compound  space group  method  net magnetic moment μ [μB/atom]
monoclinic Pt₅Fe₃  Pm  AM05  1.24
cubic ZnMn  Pm3̄m  PBEsol  1.39